First-principles data

formula & symmetry & method & remark & formation energy per atom [eV/atom] \\
\hline
SrFe$_{2}$O$_{6}$ & P$\bar{3}$1m, #162 & GGA-PBEsol & not the ground state & -1.65 \\
Ti2InN & R-3m & r²SCAN+SOC & - & -1.18 \\